Calculated properties

compound & space group & case & method & remark & result & measured \\
\hline
CrVO4 & P-421m, No. 113 & -1.2% isotropic strain within the (100) plane & GGA-PBE & - & N(E) within ~0.4 eV of E_F 0.376 states/eV per atom; spin polarization near the Fermi level 73.48 %; highest spin moment of any atom 2.301 μ_B; strain energy 2.399 meV per atom; average in-plane stress (σ_xx + σ_yy)/2 (tensile > 0) -3.214 GPa & unstrained CrVO4 (CrVO4 type, Cmcm): ordered moment = 2.1 μB (for Cr, neutron diffraction) \\
W2MoReS8 & Imm2, No. 44 & -3.6% strain along [100], no Poisson relaxation & PBE+D3(BJ) & - & N(E) within ~0.4 eV of E_F 0.206 states/eV per atom; strain energy 16.27 meV per atom; σ_uniaxial (tensile > 0) -8.919 GPa & - \\
Rh5B4 & P63/mmc, No. 194 & (10-10) plane strained biaxially by +2.4%, remaining dimensions unchanged & GGA-PBEsol & doubtful & N(E) within ~0.4 eV of E_F 0.348 states/eV per atom & - \\
CsCl-type HgMn & Pm-3m, No. 221 & - & r²SCAN & - & N(E) within ~0.4 eV of E_F 0.462 states/eV per atom; highest spin moment of any atom 4.176 μ_B & ordered moment = 3.9 μB (for Mn, neutron diffraction) \\
ZrNb5N6 & R32, No. 155 & +1.5% isotropic strain within the (10-10) plane & r²SCAN & doubtful: the average over energy may be far from the value at the Fermi level itself, and can even change the other way & N(E) within ~0.4 eV of E_F 0.276 states/eV per atom & - \\
YFe2 & P63/mmc, No. 194 & +1.5% isotropic strain within the (0001) plane & GGA-PBE & - & N(E) within ~0.4 eV of E_F 1.033 states/eV per atom; spin polarization near the Fermi level -18.81 %; highest spin moment of any atom 1.875 μ_B & unstrained YFe2 (cubic, Fd-3m): ordered moment = 1.77 μB (for Fe, from net magnetization and neutron Y moment) \\
La2Ag3Cu3Al4 & Amm2, No. 38 & -0.8% strain applied along the [010] axis & GGA-PBE & - & N(E) within ~0.4 eV of E_F 0.454 states/eV per atom; strain energy 0.338 meV per atom; σ_uniaxial (tensile > 0) -0.832 GPa & - \\
MnFeNi & Cm, No. 8 & - & vdW-DF & - & N(E) within ~0.4 eV of E_F 1.333 states/eV per atom; highest spin moment of any atom 1.952 μ_B & - \\
Nb2W2Se5Te3 & P3m1 & - & LDA (VWN) & - & N(E) within ~0.4 eV of E_F 0.433 states/eV per atom & - \\
HfTi3Ge4Si4 & C2, No. 5 & - & r²SCAN & - & N(E) within ~0.4 eV of E_F 0.334 states/eV per atom & - \\
Ta2NbPS10 & Pmm2 & at 1.5 GPa & DFT-LDA & doubtful: the cells may differ in a second way, such as a distortion that only some of them made, so their differences needn't come from the stated change & N(E) within ~0.4 eV of E_F 0.404 states/eV per atom & - \\
WTiO4 & Pmmm, No. 47 & - & SCAN & - & N(E) within ~0.4 eV of E_F 0.446 states/eV per atom & - \\